Computed values

Compound  Symmetry  System  Method  Remark  Result
YTi2S4I  P4/mmm  -3% biaxial strain in the (001) plane, other dimensions held  DFT-r2SCAN  -  mean nearest-neighbor separation 2.413 Å; shortest I–neighbor distance in the first coordination shell 2.709 Å; maximum first-shell I–neighbour separation r_max 2.709 Å
LaNiAs2  P4/nmm  +2% biaxial strain in the (001) plane, other dimensions held  DFT-r2SCAN  -  mean nearest-neighbor separation 2.714 Å; shortest La–neighbor distance in the first coordination shell 3.206 Å; maximum first-shell La–neighbour separation r_max 3.318 Å
tungsten(IV) selenide (WSe₂)  P-6m2, hexagonal  +3% (0001) biaxial strain, out-of-plane dimension fixed  HSE06+D3  -  mean nearest-neighbor separation 2.536 Å; shortest W–neighbor distance in the first coordination shell 2.535 Å; maximum first-shell W–neighbour separation r_max 2.536 Å
Al₃Ni₃Ru₂Si₂  Amm2, orthorhombic  +3% (001) biaxial strain, out-of-plane dimension fixed  DFT-r2SCAN  -  mean nearest-neighbor separation 2.472 Å; shortest Al–neighbor distance in the first coordination shell 2.519 Å; maximum first-shell Al–neighbour separation r_max 3.010 Å
ordered Mg₀.₅Hg₀.₅PbAs₂  I-4, tetragonal  fixed MgHgSn₂As₄ cell  DFT-r2SCAN  -  mean nearest-neighbor separation 2.598 Å; mean distance between the lead site and the 4 closest atoms 2.676 Å
CaCuRuSi₂  I-4m2, tetragonal  -1.5% (001) biaxial strain, out-of-plane dimension fixed  DFT-r2SCAN  -  mean nearest-neighbor separation 2.503 Å; shortest Ru–neighbor distance in the first coordination shell 2.365 Å; maximum first-shell Ru–neighbour separation r_max 2.365 Å
CGeSi₈  R3m, rhombohedral  -4.5% uniaxial deformation along [11-20], cell otherwise fixed  DFT-r2SCAN  -  mean nearest-neighbor separation 2.180 Å; shortest C–neighbor distance in the first coordination shell 1.893 Å; maximum first-shell C–neighbour separation r_max 1.893 Å
Ag₃AuCo₃Rh  P-4m2, tetragonal  fixed RhCo₃Ag₃Cu cell  DFT-PBEsol  -  mean nearest-neighbor separation 2.627 Å; mean distance between the gold site and the 12 closest atoms 2.648 Å
AuF₆V  R-3, rhombohedral  +3% uniaxial deformation along [0001], cell otherwise fixed  DFT-HSE06  -  mean nearest-neighbor separation 1.871 Å; shortest Au–neighbor distance in the first coordination shell 2.491 Å; maximum first-shell Au–neighbour separation r_max 2.491 Å
FeRh2Al3  P4/mmm  +5.4% shear strain between [100] and [001]  DFT-r2SCAN  -  mean nearest-neighbor separation 2.469 Å; shortest Fe–neighbor distance in the first coordination shell 2.424 Å; maximum first-shell Fe–neighbour separation r_max 2.503 Å
elemental chlorine (Cl)  C2/m, monoclinic  -  r2SCAN+D3(BJ)  doubtful  mean nearest-neighbor separation 1.992 Å; cell length a 6.592 Å; unit-cell edge length b 3.790 Å; shortest Cl nearest-neighbor distance 1.987 Å
Cu2MnGeS4  I-42m  +2% biaxial strain in the (001) plane, other dimensions held  DFT-r2SCAN  -  mean nearest-neighbor separation 2.306 Å; shortest Cu–neighbor distance in the first coordination shell 2.324 Å; maximum first-shell Cu–neighbour separation r_max 2.324 Å